Computed values

r²SCAN predicts that monoclinic Gd<sub>2</sub>Y<sub>3</sub>S<sub>6</sub> (C2/m, no. 12) has a magnetic moment per atom of 0.00 μ_B/atom.

r²SCAN predicts that CaHf2F11 (Ibam) has a magnetic moment per atom of 0.07 μ_B/atom.

r2SCAN+U predicts that ZnVO3 (C2/c) has a magnetic moment per atom of 0.20 μ_B/atom.

r²SCAN gives tetragonal Fe<sub>2</sub>NiAl<sub>4</sub> (I4/mmm, no. 139) a magnetic moment per atom of 0.00 μ_B/atom.

r²SCAN predicts that orthorhombic VCr<sub>5</sub>Rh<sub>6</sub> (Immm, no. 71) has a magnetic moment per atom of 0.00 μ_B/atom.

r2SCAN+U+rVV10 gives triclinic CsMn<sub>2</sub>PdBr<sub>8</sub> (P-1, no. 2) a magnetic moment per atom of 0.00 μ_B/atom.

r2SCAN+rVV10 predicts that rhombohedral BiNpCl<sub>6</sub> (R-3, no. 148) has a magnetic moment per atom of 0.50 μ_B/atom.

r²SCAN predicts that tetragonal Sc<sub>3</sub>Ag<sub>2</sub> (I4/mmm, no. 139) has a magnetic moment per atom of 0.00 μ_B/atom.

r²SCAN predicts that tetragonal Sc<sub>5</sub>Co<sub>4</sub>Ag (P4/mmm, no. 123) has a magnetic moment per atom of 0.00 μ_B/atom.

r²SCAN gives monoclinic Sr<sub>2</sub>FeGeN (P2<sub>1</sub>/m, no. 11) a magnetic moment per atom of 0.00 μ_B/atom.

r²SCAN predicts that monoclinic Li<sub>4</sub>ZnRuO<sub>6</sub> (C2, no. 5) has a magnetic moment per atom of 0.00 μ_B/atom.

r²SCAN gives hexagonal MnTa<sub>4</sub>Se<sub>8</sub> (P6<sub>3</sub>/mmc, no. 194) a magnetic moment per atom of 0.00 μ_B/atom.

r²SCAN gives cubic KRaAmWO<sub>6</sub> (F-43m, no. 216) a magnetic moment per atom of 0.60 μ_B/atom.

r2SCAN+U+rVV10 predicts that Mn2ZrF8·6H2O (C2/c) has a magnetic moment per atom of 0.00 μ_B/atom.

r²SCAN gives hexagonal TiSnSe<sub>2</sub> (P-6m2, no. 187) a magnetic moment per atom of 0.18 μ_B/atom.

r²SCAN predicts that orthorhombic HfVAl (Imma, no. 74) has a magnetic moment per atom of 0.00 μ_B/atom.

r²SCAN predicts that URhSb (F-43m) has a magnetic moment per atom of 0.00 μ_B/atom.

r²SCAN gives UPd2Al3 (P6/mmm) a magnetic moment per atom of 0.00 μ_B/atom.

r²SCAN predicts that Sc4Sn2N (I4/mmm) has a magnetic moment per atom of 0.09 μ_B/atom.

r²SCAN predicts that Sr8Ag2Ga (Cm) has a magnetic moment per atom of 0.00 μ_B/atom.

r2SCAN+rVV10 gives orthorhombic CsLuCoSe<sub>3</sub> (Cmcm, no. 63) a magnetic moment per atom of 0.00 μ_B/atom.

r²SCAN gives orthorhombic YCo<sub>5</sub>P<sub>3</sub> (Cmcm, no. 63) a magnetic moment per atom of 0.34 μ_B/atom.

r2SCAN+U gives Mn2Fe3V(PO4)6 (R3) a magnetic moment per atom of 0.14 μ_B/atom.

r²SCAN predicts that orthorhombic Ba<sub>2</sub>NiRh<sub>2</sub> (Immm, no. 71) has a magnetic moment per atom of 0.00 μ_B/atom.

r2SCAN+rVV10 predicts that LiCa2CeTe4 (P2/m) has a magnetic moment per atom of 0.00 μ_B/atom.

r²SCAN gives tetragonal Sc<sub>2</sub>CoAgC (P4/mmm, no. 123) a magnetic moment per atom of 0.00 μ_B/atom.

r²SCAN predicts that cubic MnNi<sub>2</sub>Zn (Fm-3m, no. 225) has a magnetic moment per atom of 1.25 μ_B/atom.

r2SCAN+rVV10 gives triclinic KHg<sub>2</sub>SeBr<sub>8</sub> (P-1, no. 2) a magnetic moment per atom of 0.00 μ_B/atom.

r²SCAN gives tetragonal Mg<sub>4</sub>MoPt<sub>15</sub> (P4/mmm, no. 123) a magnetic moment per atom of 0.00 μ_B/atom.

r2SCAN+rVV10 gives Pb2TcBr8 (C2/m) a magnetic moment per atom of 0.00 μ_B/atom.

r2SCAN+U predicts that triclinic CoTe<sub>6</sub>O<sub>13</sub> (P-1, no. 2) has a magnetic moment per atom of 0.00 μ_B/atom.

r²SCAN gives Ta6CrRu3 (P21/m) a magnetic moment per atom of 0.00 μ_B/atom.